gas-phase dissociative electron attachment e⁻ + Ga(allyl)Me → GaMe + allyl⁻ by ωB97M-V//ωB97X-D3(BJ) (remark: not checked against measurements) => reaction threshold energy from thermochemistry at 0 K 0.24 eV
gas-phase dissociative electron attachment e⁻ + TeHPh → TePh⁻ + H by PBE0-D3(BJ)//ωB97X-D3(BJ) (remark: not checked against measurements) => reaction threshold energy from thermochemistry at 0 K 0.51 eV
the gas-phase dissociative ionization e⁻ + GeCl3(Me-amd) → GeCl2(Me-amd) + Cl⁺ + 2 e⁻, Me-amd: N,N'-dimethylacetamidinato by ωB97M-V//ωB97X-D3(BJ) (remark: not checked against measurements) => reaction threshold energy from thermochemistry at 0 K 16.74 eV
gas-phase dissociative ionization e⁻ + GaMe(hfac) → GaMe + hfac⁺ (rearranged) + 2 e⁻, hfac: hexafluoroacetylacetonato by PBE0-D3(BJ)//ωB97X-D3(BJ) (remark: not checked against measurements) => reaction threshold energy from thermochemistry at 0 K 13.44 eV
electron-impact ion-pair formation of Sn⁺ and H⁻ from gas-phase SnH by CCSD(T)//ωB97X-D3(BJ) (remark: not checked against measurements) => reaction threshold energy from thermochemistry at 0 K 8.93 eV
dissociative electron capture by gaseous TaCl$_{3}$Br to give TaCl$_{2}$Br + Cl⁻ by CCSD(T)//ωB97X-D3(BJ) (remark: not checked against measurements; a ground state's spin is unsure) => reaction threshold energy from thermochemistry at 0 K 0.88 eV
the gas-phase dissociative ionization e⁻ + SiMe2(NH2) → SiMe(NH2)⁺ + CH3 + 2 e⁻ by ωB97M-V//ωB97X-D3(BJ) (remark: not checked against measurements) => reaction threshold energy from thermochemistry at 0 K 9.90 eV
the gas-phase ion-pair formation e⁻ + Mo(OH) → Mo⁺ + OH⁻ + e⁻ by r²SCAN-D4//ωB97X-D3(BJ) (remark: not checked against measurements) => reaction threshold energy from thermochemistry at 0 K 9.40 eV
gas-phase dissociative electron attachment e⁻ + CoCl2(OMe2) → CoCl(OMe2)⁻ (as loosely held pieces) + Cl by B2GP-PLYP-D3(BJ)//ωB97X-D3(BJ) (remark: not checked against measurements) => reaction threshold energy from thermochemistry at 0 K 3.61 eV
electron-impact cracking of SiCl$_{2}$(NiPr$_{2}$) gas to SiCl$_{2}$⁺ + NiPr$_{2}$ + 2e⁻ by ωB97M-V//ωB97X-D3(BJ) (remark: not checked against measurements) => reaction threshold energy from thermochemistry at 0 K 11.67 eV
gas-phase dissociative ionization e⁻ + MoCl4(NEtMe) → MoCl3(NEtMe)⁺ + Cl + 2 e⁻ by r²SCAN-D4//ωB97X-D3(BJ) (remark: not checked against measurements) => reaction threshold energy from thermochemistry at 0 K 9.74 eV
dissociative attachment of a free electron to MoSCl$_{2}$ (gas phase, products MoCl$_{2}$⁻ and S) by B2GP-PLYP-D3(BJ)//ωB97X-D3(BJ) (remark: not checked against measurements; spin-contaminated) => reaction threshold energy from thermochemistry at 0 K 2.40 eV
gas-phase dissociative ionization e⁻ + IrCp(C2H4) → IrCp⁺ + C2H4 + 2 e⁻ by CCSD(T)//ωB97X-D3(BJ) (remark: not checked against measurements) => reaction threshold energy from thermochemistry at 0 K 9.39 eV
gas-phase ion-pair formation e⁻ + P(OMe)3 → P(OMe)2⁺ + OCH3⁻ + e⁻ by PBE0-D3(BJ)//ωB97X-D3(BJ) (remark: not checked against measurements) => reaction threshold energy from thermochemistry at 0 K 8.91 eV
the gas-phase dissociative ionization e⁻ + Ru(allyl)2(cod) → Ru(allyl)(cod)⁺ + allyl + 2 e⁻, cod: 1,5-cyclooctadiene by PBE0-D3(BJ)//ωB97X-D3(BJ) (remark: not checked against measurements) => reaction threshold energy from thermochemistry at 0 K 8.47 eV
gas-phase reaction e + VOF$_{3}$ → VF$_{3}$ + O⁺ + 2e by CCSD(T)//ωB97X-D3(BJ) (remark: not checked against measurements; some of this molecule's thresholds have a large triples correction) => reaction threshold energy from thermochemistry at 0 K 19.48 eV
gas-phase electron-impact dissociative ionization e + IrO$_{2}$H → IrO$_{2}$⁺ + H + 2e by PBE0-D3(BJ)//ωB97X-D3(BJ) (remark: not checked against measurements) => reaction threshold energy from thermochemistry at 0 K 13.99 eV
gas-phase ionizing electron–CF$_{3}$CH$_{2}$CF$_{3}$ collision yielding H + CF$_{3}$CHCF$_{3}$⁺ + 2e with the ion in a rearranged structure, parent molecule: 1,1,1,3,3,3-hexafluoropropane by B2GP-PLYP-D3(BJ)//ωB97X-D3(BJ) (remark: this method's mean absolute error is over its lab check's limit) => reaction threshold energy from thermochemistry at 0 K 13.78 eV
gas-phase electron-impact dissociative ionization e + CClI → CCl⁺ + I + 2e by r²SCAN-D4//ωB97X-D3(BJ) => reaction threshold energy from thermochemistry at 0 K 11.12 eV
gas-phase dissociative ionization e⁻ + InMeI2 → InI2⁺ + CH3 + 2 e⁻ by CCSD(T)//ωB97X-D3(BJ) (remark: not checked against measurements) => reaction threshold energy from thermochemistry at 0 K 9.89 eV
polar dissociation of an isolated SO$_{2}$H$_{2}$ molecule to S(O)H$_{2}$⁺ and O⁻ by electron impact by r²SCAN-D4//ωB97X-D3(BJ) (remark: not checked against measurements) => reaction threshold energy from thermochemistry at 0 K 12.88 eV
the gas-phase dissociative electron attachment e⁻ + BH(NMe2)2 → B(NMe2)2 + H⁻ by r²SCAN-D4//ωB97X-D3(BJ) (remark: not checked against measurements) => reaction threshold energy from thermochemistry at 0 K 3.59 eV
the gas-phase dissociative electron attachment e⁻ + MgCp(SMe) → MgCp⁻ + SMe by PBE0-D3(BJ)//ωB97X-D3(BJ) (remark: not checked against measurements) => reaction threshold energy from thermochemistry at 0 K 2.24 eV
polar dissociation of an isolated CF$_{3}$NF$_{2}$ molecule to NF$_{2}$CF$_{2}$⁺ and F⁻ by electron impact, parent molecule: pentafluoromethylamine by r²SCAN-D4//ωB97X-D3(BJ) (remark: not checked against measurements) => reaction threshold energy from thermochemistry at 0 K 10.67 eV